{"compound": "HfGe4SiN8", "space_group": "C2/m", "method": "PET-OMat-S (machine-learned potential)", "volume [Å³/atom]": 10.5}
{"compound": "LaFeNi4", "space_group": "P-6m2", "system": "+0.75% biaxial strain in the (0001) plane", "method": "MACE-MPA-0 (machine-learned potential)", "volume [Å³/atom]": 14.8}